With r²SCAN, we obtain for ScZnSn2 (P4/mmm) an unscreened free-carrier plasma energy ħω_p of 6.81 eV, a minimum unscreened ħω_p over polarizations of 6.10 eV, a lowest plasmon excitation energy of 13.96 eV, a −Re(ε)/Im(ε) at a wavelength of 633 nm of 0.57, a solar-weighted absorptance of an optically thick sample of 28 % and a visible light transmittance of a 10 nm film of 20 %.